First-principles data

With TASK, we obtain for BaScP(101) (P4/nmm) (7.8 Å film) a density of states within about 0.2 eV of the Fermi level of 0.951 states/eV per atom.

With LDA+SOC, we obtain for Cs₃KIn₆ (I4̄m2) (remark: doubtful: the cell and its end members may not have kept one structure) an energy of mixing from Cs2In3 and K2In3 in the I4/mmm structure of 4.908 meV/atom.

Calculations on a neutral boron vacancy defect in GaAlBN₃ (Cc) (36-atom cell) with optPBE-vdW (remark: doubtful: the cell, or its vacuum, may be too small for this result) yield a net spin moment of the cell of 1 μB and a largest spin moment on one atom of 0.383 μB.

With DFT (r2SCAN), we obtain for Ti₃CuAl₈ (Imm2) a density of states within about 0.4 eV of the Fermi level of 0.420 states/eV per atom.

Calculations on a neutral Y vacancy (next to 3 Ca, 12 Mg and 1 Y) in CaMg8Y3 (P3m1) (36-atom cell, from the pure elements) with DFT-PBEsol yield a formation energy of 1.50 eV.

Calculations on Y₂PdAuAl₄ (Amm2) with DFT-PBEsol yield a bulk modulus of 104 GPa.

Calculations on KSmF₄(001) (Pnma) (7.7 Å film) with HSEsol yield a calculated band gap of 5.42 eV.

With DFT-PBEsol, we obtain for a thin (100)-oriented layer of VRh₂ (about 10 Å thick, with Ni for the outermost Rh) a density of states within about 0.2 eV of the Fermi level of 1.150 states/eV per atom.

Calculations on Ca₃SbBr₃ (Pm3̄m) with DFT (LDA) yield a volume of 29.7 Å³/atom.

Calculations on In₂GeTe(110) (I4̄2d) (9.0 Å film) with DFT (r2SCAN) yield a surface energy of 0.45 J/m2.

With MS0, we obtain for an antimony-for-tin substitution in Cu₁₀Sn₃ (P6₃/m) (1 in 6) a density of states within about 0.4 eV of the Fermi level of 0.234 states/eV per atom.

With rMS-RPBEl, we obtain for Ba₃Pd₃Cu(001) (C2/m) (14.9 Å film) a work function of 2.23 eV.

Calculations on RbNa₂TaSe₄(100) (I4̄2m) (15.1 Å film) with hybrid DFT (HSE06) yield a surface energy of 0.16 J/m2.

Calculations on a thin (100)-oriented layer of Zr₂ZnIn (about 11 Å thick ({110} on the underlying tetragonal axes), with Cd for the outermost In) with HSE03 yield a work function of 3.88 eV.

With PET-OMat-S (machine-learned potential), we obtain for MgY₂Te₄(010) (C2/m) (4.3 Å film) a surface energy of 0.28 J/m2.

With MS0, we obtain for a neutral germanium vacancy defect in Pd₃Ge (I4/mcm) (32-atom cell) a density of states within about 0.4 eV of the Fermi level of 0.599 states/eV per atom.

With DFT (LDA), we obtain for Ti₂TaNbSe₈ (Cm) (remark: doubtful: it includes the strain energy of another functional's geometry) a formation energy of -0.78 eV/atom.

With DFT (r2SCAN), we obtain for Zn substituting for Ag in AgCu6 (R-3) (1 in 4) a density of states within about 0.4 eV of the Fermi level of 0.282 states/eV per atom.

With r2SCAN-L, we obtain for H₂MnPCO₆ (C2/m) a largest spin moment on one atom of 4.590 μB.

With hybrid DFT (HSE06), we obtain for a neutral hafnium-on-silicon antisite defect (site 1 of 8) in Hf₂TiNbSi₈ (Pm) (24-atom cell, from the pure elements) (remark: doubtful: it includes the strain energy of another functional's geometry) a formation energy of 1.70 eV.

Calculations on LaRu (P6₃/mmc) with DFT (LDA) (remark: doubtful) yield a density of states within about 0.4 eV of the Fermi level of 0.614 states/eV per atom.

With DFT-PBEsol, we obtain for GdCuOSe(100) (P4/nmm) (5.8 Å film) a mean distance to the nearest neighbour of 2.263 Å, a distance between the film's outermost nuclei of 4.359 Å and a shortest distance between two atoms of 2.147 Å.

Calculations on a chlorine-for-oxygen substitution in La₂Y₂Ge₂O (I4/mmm) (1 in 5) with hybrid DFT (HSE06) (remark: doubtful: the average over energy may be far from the value at the Fermi level itself, and can even change the other way) yield a density of states within about 0.4 eV of the Fermi level of 0.639 states/eV per atom.

With rVV10, we obtain for CdI2-type VBr₂ (remark: not the ground state) a magnetic moment of 1.00 μB/atom.

With DFT (r2SCAN), we obtain for a beryllium-for-silicon substitution in orthorhombic MgSiN₂ (1 in 8) a lattice constant a of 5.315 Å, a lattice constant b of 6.408 Å, a lattice constant c of 4.971 Å, a mean distance from the doped site to its 4 nearest neighbours of 1.770 Å and a change in volume per atom of 0.039 %.

With DFT-PBEsol, we obtain for a zinc-for-copper substitution in Rh₂CuAl (Fm3̄m) (1 in 8) a substitution energy of -1.13 eV.

Calculations on Sr₂FeReO₆(100) (I4/m) (5.5 Å film) with DFT (r2SCAN) yield an electron affinity of 3.27 eV.

Calculations on Hf₈C₃As₂N₃ (P3̄m1) with DFT (r2SCAN) yield a lattice constant a of 3.324 Å and a lattice constant c of 22.80 Å.

Calculations on a neutral S-on-Ge antisite in CuCrGeS4 (C2/m) (28-atom cell, from the pure elements) with SCAN+rVV10 (remark: doubtful: it includes the strain energy of another functional's geometry) yield a formation energy of 2.43 eV.

With DFT (r2SCAN), we obtain for wolframite InNbO₄(010) (17.4 Å film) an ionization potential of 7.27 eV.

Calculations on Nb₂MoCo(110) (Fm3̄m) (8.8 Å film) with SevenNet-l3i5 (machine-learned potential) yield a surface energy of 1.65 J/m2.

With hybrid DFT (HSE06), we obtain for a neutral zinc vacancy defect in Sc₄IrNi₂Zn (R3̄m) (32-atom cell, from the pure elements) (remark: doubtful: it includes the strain energy of another functional's geometry) a formation energy of 0.79 eV.